When CH3OH adsorbed on Ir(111) precovered with 2.5 Me-amd per nm² (1.61 nm² cell, Me-amd: N,N'-dimethylacetamidinate) is calculated with r²SCAN+rVV10//rev-vdW-DF2 (remark: the same calculation in rev-vdW-DF2 missed its lab check on clean surfaces; the clean surface's cell may differ in width; it binds differently on the clean surface), the change in adsorption energy from the clean surface (positive if weaker) is 0.14 eV.
We ran optB88-vdW//rev-vdW-DF2 on O2(ads) on Cl-precovered Rh(211) with an Cl areal density of 5.6 × 10^14 cm⁻² (surface cell area 1.07 nm²) (remark: the same calculation in rev-vdW-DF2 missed its lab check on clean surfaces; an adsorbed state may be short-lived; it may split as it lands) and found that its change in adsorption energy from the clean surface (positive if weaker) is 1.16 eV.